DFT results

* methylated amorphous SiO$_2$ with 2.8 × 10¹⁴ Si-CH$_3$/cm² and 1.4 × 10¹⁴ OH/cm² (SiOCH model), reaction C-H* + RuO4 → C-(RuO4·H)* at a full inhibitor layer of HCOOH (bound by HCOOH + OH* → CHO2* + H2O; 1.4 per nm²), less one molecule per cell,, 1.45 nm² cell, gas at 10 Pa: transition-state theory on optB88-vdW//r²SCAN+rVV10 (remark: not checked against measurements; one patch of a glass that a learned potential made; the product can fall back, so it assumes a further step that takes 1 s; the slab may have a lower form; with estimated vibrations) log10 of the net rate per site in s⁻¹ at 150 °C, ignoring competing reactions -7.5, log10 of the net rate per site in s⁻¹ at 250 °C, ignoring competing reactions -6.5, log10 of the net rate per site in s⁻¹ at 350 °C, ignoring competing reactions -7.3